Simulation summary

[HSE] h-BN (P63/mmc, hexagonal), C(B)–C(B) complex, at the measured lattice, charge +1, spin 1/2, about C2v symmetry, nucleus: B with 3 N at 1.43 to 1.46 Å, 2.46 Å from the atom with the most spin (remark: in a test radical the isotropic part was over 25% off the all-electron value): ¹¹B Fermi contact term A_iso = -3.49 MHz, b(¹¹B) (A∥ = a + 2b) = -0.71 MHz